Computed values

orthorhombic InPd₂ (space group Pnma, orthorhombic), (001) surface plane, 4.1 Å thick film; HSE12s; computed Eg: 0.00 eV